DFT results

| Formula | Symmetry | System | Method | Remark | ΔΦ relative to the clean surface [eV] |
|---|---|---|---|---|---|
| cubic wolfram | Im-3m, #229 | atomic C adsorbate on the (110)-oriented surface, unreconstructed, with the step along [1-11], on the vicinal (5 4 -1) surface with terraces 11.6 Å wide, one C per 8.2 Å of step, with C at the step, bonded to 1 W of the step's edge and 2 W of the terrace | GGA-PBEsol | converged only to about 0.04 eV | 0.16 |
| cubic copper | Fm-3m, #225 | Ga impurity on the (111) surface, unreconstructed, with the A step (close-packed, with a square microfacet), on the vicinal (557) surface with terraces 12.4 Å wide, one Ga per 7.6 Å of step, with Ga attached to the step as an adatom | GGA-PBEsol | converged only to about 0.04 eV | 0.02 |